With optB88-vdW//rev-vdW-DF2, we obtain for H2O* dissociation to OH* + H* over the hexagonal MoSi2(10-11) surface with Si termination (remark: the same calculation in rev-vdW-DF2 missed its lab check) a barrier height from the adsorbed reactant to the transition state of 0.39 eV and an ETS − E(gas-phase reactant) of 0.01 eV.

Calculations on CH2CHC(CCH)CHC(ads) → CHCHC(CCH)CHC(ads) + H(ads) on the Ru(10-15) surface with r2SCAN+rVV10//rev-vdW-DF2 (remark: the same calculation in rev-vdW-DF2 missed its lab check) yield a barrier height from the adsorbed reactant to the transition state of 0.57 eV.

With rev-vdW-DF2, we obtain for the reaction Rh(acac)(CO)2* → Rh(acac)(CO)* + CO* on Rh(211) (acac: acetylacetonate) (remark: this method missed its lab check) a barrier height from the adsorbed reactant to the transition state of 0.12 eV and an ETS − E(gas-phase reactant) of -4.00 eV.

With RPBE//rev-vdW-DF2, we obtain for SiH2OH* → SiHOH* + H* on the Si-terminated Mo3Si(110) surface (remark: the top lies below the separated reactants or products) a barrier height from the adsorbed reactant to the transition state of 0.09 eV.